Computed values

When Cd$_2$HgSe$_2$Te (Cm, #8) is calculated with CAM-B3LYP, the computed smallest direct gap is 3.103 eV.